Simulation summary

silver gold aluminum sulfide AgAuAl2S4 (space group P2221), on the lattice of AgAuGa2S4
functional: r²SCAN
electron effective mass m*: 0.22 mₑ